TiTe3Se (Ama2), on the lattice of HfTe3Se by r2SCAN meta-GGA → density of states within about 0.2 eV of the Fermi energy 0.216 states/eV per atom, arithmetic mean of the Voigt and Reuss shear moduli 19.96 GPa, VRH-averaged elastic modulus E 46.04 GPa, Poisson's ratio (Hill) 0.153, longitudinal wave speed cL in a polycrystal 2.966 km s⁻¹, S-wave velocity of the polycrystalline material 1.898 km s⁻¹
Co7Sn (Fm-3m) by PET-OMat-S (machine-learned potential) (remark: without LO-TO splitting) → highest-frequency Γ mode without LO–TO splitting 297 cm⁻¹
Hg2Mg3Te5 (R3m) by PET-MAD-S 1.6 (machine-learned potential) (remark: without LO-TO splitting) → highest-frequency Γ mode without LO–TO splitting 277 cm⁻¹
α-PbO2-type tin(IV) oxide by r2SCAN meta-GGA → strong-absorption edge at α = 10 × 10⁴ cm⁻¹ 4.093 eV, 589 nm reflectivity 12.75 %, real refractive index (589 nm) 2.111, extinction coefficient k at 589 nm 0.016, real refractive index (193 nm) 2.268, extinction coefficient k at 193 nm 0.578; vs experiment: SnO2 (rutile, P42/mnm): refractive index = 2 (approximate)